First-principles data

Si(001)-(2×1):H with a single P atom directly beneath the reaction site, reaction PH3(g) + H* → PH2* + H2(g) (exchange with a surface group; the two bonds swap partners) at a surface Si atom, periodic surface cell, 2.36 nm² / r2SCAN+rVV10 / d(P–Si) at the TS (bond formed) 2.43 Å / TS distance between the two H atoms that become bonded 1.14 Å / R(P-H) in the transition-state geometry, bond broken 1.63 Å / R(Si-H) in the transition-state geometry, bond broken 1.77 Å / νi(TS), lower bound 1365 1/cm
otherwise H-saturated Si(111), reaction PH3(g) → PH2* + H* (dissociative adsorption) at two neighbouring top atoms (bare Si and bare Si), periodic surface cell, 1.15 nm² / r2SCAN+rVV10 / d(P–Si) at the TS (bond formed) 2.27 Å / d(H–Si) at the TS (bond formed) 2.07 Å / R(P-H) in the transition-state geometry, bond broken 1.58 Å / νi(TS), lower bound 476 1/cm
2×1 reconstruction of the clean Ge(001) surface, reaction PH3(g) → PH2* + H* (dissociative adsorption; PH2 goes to the Si atom and H to the Ge atom) at the two atoms of one dimer (bare Ge and bare Si), periodic surface cell, 2.56 nm² / r2SCAN+rVV10 / d(P–Si) at the TS (bond formed) 2.28 Å / d(H–Ge) at the TS (bond formed) 1.97 Å / R(P-H) in the transition-state geometry, bond broken 1.62 Å / νi(TS), lower bound 876 1/cm
adsorbate-free Si(001)-(2×1) with one Ga atom immediately below the reaction site, reaction PH3(g) → PH2* + H* (dissociative adsorption) at the two atoms of one dimer (bare Si and bare Si), periodic surface cell, 2.36 nm² / r2SCAN+rVV10 / d(P–Si) at the TS (bond formed) 2.28 Å / d(H–Si) at the TS (bond formed) 2.04 Å / R(P-H) in the transition-state geometry, bond broken 1.57 Å / νi(TS), lower bound 919 1/cm